Crystal & Space group & Method & Result \\
\hline
CaPt2Sn4Sr & Amm2 & DFT-r2SCAN & states at the Fermi level per eV per atom of its element (Sr 4d) 0.24; states at the Fermi level per eV per atom of its element (Ca 3d) 0.21; states at the Fermi level per eV per atom of its element (Pt 5d) 0.17; states at the Fermi level per eV per atom of its element (Sn 5s) 0.068; states at the Fermi level per eV per atom of its element (Sn 5p) 0.27 \\
AgBiSn2Te4 & P2/m & r²SCAN+rVV10 & interband ε2 (0.5 eV) 29; interband ε2 (0.75 eV) 57; interband ε2 (1 eV) 60; interband ε2 (1.25 eV) 67; interband ε2 (1.5 eV) 46; interband ε2 (2 eV) 29 \\
Cl8KLiY2 & P2/m & DFT-HSE06 & theoretical least direct gap 5.53 eV; theoretical band gap with spin-orbit coupling 5.52 eV \\
Cs2O4W & Pnma & DFT-r2SCAN & elastic constant (C11) 43.4 GPa; elastic constant (C12) 12.8 GPa; elastic constant (C13) 14.6 GPa; elastic constant (C22) 29.2 GPa; elastic constant (C23) 16.4 GPa; elastic constant (C33) 35.0 GPa \\
MoSe4Te2W2 & P3m1 & r²SCAN+rVV10 & mean Bader charge (W) 0.93 e; mean Bader charge (Mo) 1.09 e; mean Bader charge (Te) -0.33 e; mean Bader charge (Se) -0.58 e \\
HfMn9Ti2 & C2/m & DFT-r2SCAN & sizes of spin moments (with spin-orbit coupling, Ti) 0.53 μB \\
Sr2CuRuO6 & I4/m & r²SCAN+U & absorption of a small sphere in water (400 to 700 nm) 16 μm²/μm³; absorption of a small sphere in water (700 to 1350 nm) 3.6 μm²/μm³ \\
AgS8V4 & F-43m & DFT-r2SCAN & site moments (Ag) -0.09 μB; site moments (V) 1.35 μB \\
Rb3Cd2SbO6 & C2/m & r²SCAN+SOC & valence spin splitting 0.00 meV; valence spin splitting coefficient α 0.00 eV Å; conduction spin splitting 0.00 meV; conduction spin splitting coefficient α 0.00 eV Å \\
Ag2CsF6Ga & R-3 & r²SCAN shifted to the HSE06 gap & refractive index at long wavelengths 1.55; electronic permittivity 2.41; refractive index at 589 nm 1.56; birefringence at long wavelengths 0.010; birefringence at 589 nm 0.011; Abbe number 62 \\
Ca2MnAsO6 & P21/m & r²SCAN+U & nearest neighbours (As–O) 1.79 Å; nearest neighbours (Mn–O) 1.89 Å; nearest neighbours (Ca–O) 2.32 Å \\
Ni9SiV2 & P4/mmm & DFT-r2SCAN & mean Bader basin volume (V) 9.1 Å³; mean Bader basin volume (Ni) 11.1 Å³; mean Bader basin volume (Si) 11.2 Å³ \\